First-principles data

r2SCAN+rVV10 predicts that Sn3W4S11 (P3, no. 143) has a magnetization M of 0.00 μB per atom.